Computed values

formula  system  functional  remark  result
free-standing (-101) slab of monoclinic (P21/c) HfO2 with 8 cation layers  with 3 adsorbed H2O per face in a 35 Å² surface unit cell  PBEsol on r2SCAN+rVV10 geometries  not checked against measurements; sensitive to the arrangement of H  abs. face-to-face vacuum-level offset 0.01 eV
interstitial Ag in a-SiCN:H with 21 at.% H  defect charge 0, ensemble average over cells  HSE06 on r2SCAN geometries  not checked against measurements; the glass is a bond-switching model; charge or spin leaves the guest in some cells; the guest binds to a flaw of the glass in some cells; a lower path may be missing  activation barrier for moving 10 Å from the ground-state site 2.09 eV
theta-aluminum oxide  Hf incorporated on the Al sublattice paired with a missing Al atom, charge 0, spin 1, on the Al site with 4 O at a mean 1.77 Å and the Al site with 4 O at a mean 1.77 Å, about Cs symmetry, nucleus: O with 2 Al at 1.79 to 1.89 Å, with the most spin, mean of 2 alike  PBEsol on HSE06 geometries  the ground state is unsure  ¹⁷O hyperfine coupling (Axx + Ayy + Azz)/3 -15.2 MHz; axial component of the ¹⁷O hyperfine tensor, (A∥ − A_iso)/2 -48.6 MHz; electric quadrupole interaction constant eQV_zz/h of O-17 -10.2 MHz; site spin magnetisation (Voronoi-cell integration) 0.646 electrons
Si0.5Ge0.5(100) with OH and H coadsorbed at the Si and Ge sites, respectively, of every dimer, on alternate sides of the row  N atom (in N2, which has no bond to the surface; bonded to N; accepting an H bond from O; one of 2 alike) of reacted N2O (split into N2 (with no bond to the surface) and O (on Si)), 0.82 nm⁻² coverage  PBEsol ΔSCF on r2SCAN+rVV10 geometries  not checked against measurements; one random arrangement of the alloy; other products may be lower; less sure, as electrons probably drifted into a level that the hole pulls down; a charge-transfer final state, so the main line may lie higher  N 1s core-level shift (CLS) from N bonded to N in the free N2O molecule -2.80 eV